Calculated properties

| formula | system | functional | remark | segregation energy from the film's middle (negative if favorable) [eV per Sn] |
|---|---|---|---|---|
| unsupported 6-cation-layer (100) slab cleaved from ferroelectric o-ZrO2 (Pca21) | c-polar, clean 1×2 slab cell, 1 Sn substituting Zr per 51 Å² cell, dopants in the top cation layer | one-shot HSE06 on r²SCAN+rVV10 orbitals and geometries | the same calculation in r2SCAN+rVV10 missed its lab check; the doped film is only metastable; the doped film is only metastable with the dopants in the middle | -0.304 |